Within optB88-vdW, a neutral aluminum-site vacancy (next to 12 Al) in Ta-Al compound TaAl7 in Fm-3m (64-atom cell) is found to have a mean density of states in a window of roughly ±0.4 eV centred on EF of 0.607 states/eV per atom.
A neutral cobalt-on-manganese antisite in Mn-Rh-Co-Zn compound MnRhCoZn in F-43m (32-atom cell) was studied in r2SCAN+rVV10, where its mean density of states in a window of roughly ±0.4 eV centred on EF equals 0.835 states/eV per atom, its spin polarization near the Fermi level equals -32.18 %, its M_tot per cell equals 41.33 Bohr magnetons and its largest atomic spin magnetic moment equals 3.604 Bohr magnetons.
Within MS0, Hf2ZnAl3 in R-3m is found to have a mean density of states in a window of roughly ±0.4 eV centred on EF of 0.430 states/eV per atom.
Phosphorus at the nitrogen position (site 1 of 2) in Zr4N3 (zirconium nitride) in P-1 (1 in 12) was studied in HSEsol, where its mean density of states in a window of roughly ±0.4 eV centred on EF equals 0.306 states/eV per atom.
Within r2SCAN, Ga4N2PSb in Pmm2 is found to have a mean density of states in a window of roughly ±0.4 eV centred on EF of 0.156 states/eV per atom.
Within BLYP, the Mn-Fe-Al compound MnFe6Al5 in Cmmm is found to have a mean density of states in a window of roughly ±0.4 eV centred on EF of 1.153 states/eV per atom, a spin polarization near the Fermi level of -24.23 % and a largest atomic spin magnetic moment of 1.829 Bohr magnetons.
Zr2Ni2P3 (zirconium nickel phosphide) in P-1 was studied in WC, where its mean density of states in a window of roughly ±0.4 eV centred on EF equals 0.459 states/eV per atom.
Ge substituting for Pd in MnP-type PdSi in Pnma (1 in 16) was studied in PBEsol, where its mean density of states in a window of roughly ±0.4 eV centred on EF equals 0.325 states/eV per atom.
Lanthanum at the titanium position in Ti-Ni compound Ti3Ni4 in R-3 (1 in 12) was studied in r2SCAN+rVV10, where its mean density of states in a window of roughly ±0.4 eV centred on EF equals 0.719 states/eV per atom.
Within HSE06, gold at the silver position in AgTaS3 (silver tantalum sulfide) in Cmcm (1 in 6) (remark: doubtful: the average over energy may be far from the value at the Fermi level itself, and can even change the other way) is found to have a mean density of states in a window of roughly ±0.4 eV centred on EF of 0.011 states/eV per atom.
the Ir-Al compound Ir3Al4 in C2/m was studied in BEEF-vdW, where its mean density of states in a window of roughly ±0.4 eV centred on EF equals 0.402 states/eV per atom.
Rhodium at the vanadium position in rutile vanadium dioxide in P4_2/mnm (1 in 8) was studied in r2SCAN, where its mean density of states in a window of roughly ±0.4 eV centred on EF equals 0.339 states/eV per atom, its spin polarization near the Fermi level equals 95.34 %, its M_tot per cell equals 6 Bohr magnetons and its largest atomic spin magnetic moment equals 1.019 Bohr magnetons.
A neutral barium-site vacancy in Ba-Ca-La-Cu compound BaCa2LaCu in P4/mmm (30-atom cell) was studied in PBEsol, where its mean density of states in a window of roughly ±0.4 eV centred on EF equals 1.172 states/eV per atom.
Within r2SCAN+SOC, Y substituting for Zr in Zr2PdAl3 in R-3m (1 in 8) is found to have a mean density of states in a window of roughly ±0.4 eV centred on EF of 0.785 states/eV per atom.
Within WC, Pu2TaRh9 in P-3m1 (remark: doubtful: a missing or small moment may come from starting with too little spin, or none) is found to have a mean density of states in a window of roughly ±0.4 eV centred on EF of 2.622 states/eV per atom.
Within HSE12, a neutral chromium-site vacancy in Nb-Cr-Mn compound Nb2CrMn in P4/mmm (32-atom cell) is found to have a mean density of states in a window of roughly ±0.4 eV centred on EF of 0.485 states/eV per atom.
Sc2InS4 (scandium indium sulfide) in I4_1/amd was studied in optB88-vdW, where its mean density of states in a window of roughly ±0.4 eV centred on EF equals 0.411 states/eV per atom.
Within r2SCAN, a neutral tellurium-site vacancy in Ni5InTe (nickel indium telluride) in P4/mmm (28-atom cell) is found to have a mean density of states in a window of roughly ±0.4 eV centred on EF of 0.883 states/eV per atom.
gamma-titanium aluminide was studied in SOGGA, where its mean density of states in a window of roughly ±0.4 eV centred on EF equals 0.905 states/eV per atom.
Within r2SCAN-L, O substituting for C in TiTaC2 in I41/amd (1 in 16) is found to have a mean density of states in a window of roughly ±0.4 eV centred on EF of 0.281 states/eV per atom.
NbCr6Sn5Ge in P-6m2 was studied in LDA, where its mean density of states in a window of roughly ±0.4 eV centred on EF equals 1.218 states/eV per atom.
Within HSE06, a neutral lanthanum-site vacancy in CaLa6Te8 (calcium lanthanum telluride) in I4/mmm (30-atom cell) (remark: doubtful) is found to have a mean density of states in a window of roughly ±0.4 eV centred on EF of 0.253 states/eV per atom.
Within PBEsol, Rh2Ni2AsP in P4mm is found to have a mean density of states in a window of roughly ±0.4 eV centred on EF of 0.234 states/eV per atom.
Sulfur at the selenium position (next to 1 Pd and 3 Rh) in Rh5PdSe8 (rhodium palladium selenide) in F222 (1 in 16) was studied in r2SCAN, where its mean density of states in a window of roughly ±0.4 eV centred on EF equals 0.502 states/eV per atom.